First-principles data

lutetium tin oxide (Lu₄Sn₃O₁₂) (P1̄, no. 2) was studied in a search for surface states (r²SCAN) (remark: may differ on a face or cut of like energy), where its calculated surface Eg with a semi-local functional equals 2.79 eV.